First-principles data

Formula	Space group	Functional	Real part of the dielectric function at 633 nm	ε″(633 nm)
tetragonal SrRh4Si4	P4_2/nmc, No. 137	r2SCAN	2.1	15
rhombohedral CaNpP2	R-3m, No. 166	r2SCAN	8.4	8.9
tetragonal YMg2In	P4/mmm, No. 123	r2SCAN	1.8	15
tetragonal Zr2VAu	P4/mmm, No. 123	r2SCAN	2.2	23
hexagonal Ir	P6_3/mmc, No. 194	r2SCAN	-33	42
layered perovskite Sr2RuO4	I4/mmm	r2SCAN	4.8	0.16
rhombohedral Mn2Cu4InSn	R-3m, No. 166	r2SCAN	-1.2	15
hexagonal Sc3Zr3PdTe2	P-62m, No. 189	r2SCAN	-0.37	16
tetragonal Sr2Rh3PtBi4	P-4m2, No. 115	r2SCAN+rVV10	-2.5	11
Ba3Te2	R-3m	r2SCAN+rVV10	4.3	1.0
Ra5HO4	C2/m	r2SCAN	1.8	0.26
WFe2Ni	I-4m2	r2SCAN	11	30
ScIrGa2	Cmcm	r2SCAN	-4.4	17
orthorhombic La3Ag2Au	Cmmm, No. 65	r2SCAN	-3.1	14
Sc3Pt4Si4	Immm	r2SCAN	12	21
tetragonal CrMn2FeN	P4/mmm, No. 123	r2SCAN	6.0	17
orthorhombic Ni8Sn2Sb	Immm, No. 71	r2SCAN	-8.2	16
ZrMnSi	P-62m	r2SCAN	3.2	24
tetragonal Ca2ScPt7Si3	I-4m2, No. 119	r2SCAN	-0.48	24
orthorhombic HfIrZn	Cmcm, No. 63	r2SCAN	2.9	12
orthorhombic HfAu5	Cmmm, No. 65	r2SCAN	-0.86	13
Y6Ru2Ga	Immm	r2SCAN	-0.99	22
LiCu3MnSe4	P-43m	r2SCAN	4.3	1.5
tetragonal Y2Cu4AgGa3	P-4m2, No. 115	r2SCAN	-12	7.1